Q: What does r2SCAN+rVV10 give for a surface Ti atom (bonded to 9 Ti, and to O and C of the adsorbate; level with the adsorbate-free surface's top heavy atom; one of 2 alike) beside reacted HCOOH (split into CHO2 (on Ti) and H (on Ti)) on Ti(0001) (clean surface) (coverage 0.84 per nm²) (remark: other products may be lower)?
A: The shortest bond length Ti-Ti is 2.73 Å, the longest bond length Ti-Ti is 3.09 Å, the bond length Ti-O (to the adsorbate) is 2.06 Å and the bond length Ti-C (to the adsorbate) is 2.24 Å.